DFT results

With HSE03, we obtain for geikielite (MgTiO3) (R-3) (at 5 GPa) a calculated bandgap of 4.99 eV. Experimentally, MgTiO3 (geikielite, R-3) at ambient pressure has a band gap of 3.7 eV. Calculations on ZnHgTe2 (P4/mmm) with SCAN yield a density of states within about 0.2 eV of the Fermi energy of 0.391 states/eV per atom and an avg. Fermi velocity v$_{F}$ of 8.694 10⁵ m/s. With PET-MAD-S 1.6 (machine-learned potential), we obtain for rhombohedral YGaN$_{2}$ (R$\bar{3}$m) an elastic constant C$_{44}$ of 70.39 GPa, a ν (Hill average) of 0.355, an aggregate compressional wave velocity V$_{P}$ of 6.364 km/s, a polycrystalline shear wave velocity of 3.016 km/s and a Debye temperature Θ$_{D}$ from the average sound velocity of 442.2 K. Calculations on tetragonal NiRu$_{2}$ (I4/mmm) with DFT (PBEsol) (remark: without LO-TO splitting) yield an ω$_{max}$(Γ) of 257 1/cm. Calculations on hexagonal Cu$_{3}$PAs (P$\bar{6}$m2) (at p = 8 GPa) with SCAN yield a density of states within about 0.2 eV of the Fermi energy of 0.692 states/eV per atom. Calculations on TaW2N3 (R32) (+1% biaxial strain in the (0001) plane) with DFT (PBE) yield a calculated bandgap of 0.00 eV. With DFT (r2SCAN), we obtain for rhombohedral ThB$_{2}$C (R$\bar{3}$m) a length of lattice vector a of 6.700 angstrom, a unit-cell edge length c of 11.49 angstrom, a mass density of 8.890 g/cm^3 and a ⟨d$_{NN}$⟩ of 1.780 angstrom. Measurements on ThB2C (R-3m) find a = 6.7 Å. Calculations on MnFePd (I4mm) (+1.2% shear strain between [001] and [100]) with MACE-MPA-0 (machine-learned potential) (remark: doubtful: it relaxed to a cell whose proportions differ from the given one's by over 8%) yield a strain energy per atom of 0.558 meV/atom and a τ of 1.077 GPa. Calculations on monoclinic K$_{5}$TlV$_{2}$O$_{7}$ (Pc) with PBE+U yield a largest single-site spin moment (m$_{max}$) of 0.990 μ_B. Calculations on rhombohedral Na$_{3}$H$_{6}$NbO$_{7}$ (R3) with PBE0 yield a calculated minimum direct band gap of 7.143 eV. Calculations on rhombohedral Cd$_{3}$ZnS$_{2}$Se$_{2}$ (R3m) with PET-OMat-S (machine-learned potential) yield an atomic volume of 26.4 Å^3/atom. With DFT (PBEsol), we obtain for monoclinic Sn$_{2}$STe (Cm) a mass density of 6.077 g/cm^3, a ⟨d$_{NN}$⟩ of 2.938 angstrom, a length of lattice vector a of 7.386 angstrom, a b of 4.264 angstrom, a unit-cell edge length c of 7.316 angstrom and a β (conventional cell) of 109.7 deg. Calculations on AuAlO3 (C2/c) with SevenNet-0 (machine-learned potential) yield an atomic volume of 11.6 Å^3/atom. Calculations on cubic TiO$_{2}$ (titanium dioxide) (Fd$\bar{3}$m) with DFT (PBEsol) yield a total (electronic + ionic) dielectric constant of 7.1. Measurements on TiO2 (rutile, P42/mnm) find a static permittivity of 100 (298 K). Calculations on cubic PbGe (F$\bar{4}$3m) with DFT (r2SCAN) yield an atomic volume of 31.7 Å^3/atom. Calculations on W2Ge (Ibam) with DFT (r2SCAN) yield a mass density of 15.94 g/cm^3, a ⟨d$_{NN}$⟩ of 2.578 angstrom, a length of lattice vector a of 6.050 angstrom, a b of 6.054 angstrom, a unit-cell edge length c of 5.009 angstrom and a mean distance d$_{avg}$ of the 6 nearest atoms from the Ge site of 2.578 angstrom.